Simulation summary

monoclinic Pb$_2$Te$_3$ in C2/c, conduction-band electrons / HSE06 with spin–orbit coupling / Seebeck coefficient at 300 K (doping 1e+18 per cm³) -443 μV/K / Seebeck coefficient at 300 K (doping 1e+19 per cm³) -250 μV/K / Seebeck coefficient at 300 K (doping 1e+20 per cm³) -91 μV/K / Seebeck coefficient at 300 K (doping 1e+21 per cm³) -31 μV/K
monoclinic indium(III) selenide (In$_2$Se$_3$) in Cc / r²SCAN and r²SCAN+rVV10 (remark: signs depend on the cell's orientation) / Pockels coefficient (r51) 2.54 pm/V / Pockels coefficient (r11) 2.31 pm/V / Pockels coefficient (r53) -0.61 pm/V / Pockels coefficient (r31) 0.58 pm/V